Calculated properties

| Compound | Symmetry | Case | Method | Result |
|---|---|---|---|---|
| Fe3Sn | #194 | (0001) face, 8.5-Å-thick slab | PBE | DOS within ~0.2 eV of EF 0.732 states/eV per atom; spin polarisation near the Fermi level -27.66 %; maximum local spin moment 2.394 μB |
| PdAu | #129 | (100) face, 4.3-Å-thick slab | r2SCAN | DOS within ~0.2 eV of EF 0.979 states/eV per atom |
| IrTe2 (iridium ditelluride) | #12 | (001) face, 9.0-Å-thick slab | optB88-vdW | DOS within ~0.2 eV of EF 0.334 states/eV per atom |
| TaSnS4 | P2/m | - | r²SCAN+D3(BJ)-ATM | DOS within ~0.2 eV of EF 0.398 states/eV per atom |